At the PBEsol ΔSCF on r2SCAN+rVV10 geometries level, an N atom (in H3N2; bonded to H and N, and to Ga of the surface) of the adsorbed product of the step N2H4 → NHNH2* + H* (N2H4 dissociates at a bond to H) on clean GaN(10-10) (adsorbate coverage of 1.01 per nm²) (remark: not checked against measurements; the product may have lower forms) shows a N 1s core-level shift with respect to N bound to 2 H and another N in gaseous N2H4 of -2.17 eV.
According to PBEsol ΔSCF on r2SCAN+rVV10 geometries, an N atom (in C7H11HfN; bonded to 2 C and Hf, and to Hf of the surface) of the adsorbed product of the step O-H* + O-Hf(C5H5)(NMe2)2* → (O)2Hf(C5H5)(NMe2)* + HNMe2 (earlier: HfCp(NMe2)3 binds at O-H and loses NMe2 as HNMe2) on hydroxylated m-HfO2(-111) with terminal and bridging OH coverages of 2.3 and 2.3 nm⁻² (adsorbate coverage of 0.76 per nm²) (remark: not checked against measurements; the product may have lower forms) has a nitrogen 1s core-electron binding-energy shift relative to N bonded to 2 C and Hf in gaseous HfCp(NMe2)3, averaged over 3 such atoms of 0.17 eV.
According to r2SCAN ΔSCF on r2SCAN+rVV10 geometries, an N atom (bonded to 2 C, and to Al of the surface) of intact adsorbed pyridine on hydroxylated α-Al2O3(0001) surface with 5.1 terminal and 5.1 bridging OH groups per nm² (adsorbate coverage of 0.73 per nm²) (remark: not checked against measurements; a bond of the surface opens) has a CLS of N 1s relative to N bonded to 2 C in pyridine vapour of 1.66 eV, an initial-state part of the N 1s shift (relative to N bonded to 2 C in gaseous pyridine) of 2.77 eV and a final-state (screening) part of the N 1s shift (relative to N bonded to 2 C in gaseous pyridine) of -1.11 eV.
At the PBEsol ΔSCF on r2SCAN geometries level, the scandium–boron complex (Sc_Al–B_Al) in wurtzite AlN (charge 0, atom: N with 1 B at 1.62 Å, 2 Al at 1.91 to 1.92 Å and 1 Sc at 2.08 Å, 1.6 Å from the defect) (remark: such values missed their lab check) shows a ΔEB(N 1s) relative to the perfect crystal of -0.10 eV.
At the PBEsol ΔSCF on r2SCAN+rVV10 geometries level, an N atom (in C10H24N3W; bonded to 2 C and W, and to Ti of the surface) of the adsorbed product of the step W(NtBu)2(NMe2)2 → W(NtBu)2(NMe2)* + NMe2* on bare TiN(100) (coverage 0.86 per nm²) (remark: not checked against measurements; the product may have lower forms) shows a core-level N 1s binding-energy shift (relative to N bonded to 2 C and W in gaseous W(NtBu)2(NMe2)2, after adding the adsorbate-free surface's work function) of -1.26 eV.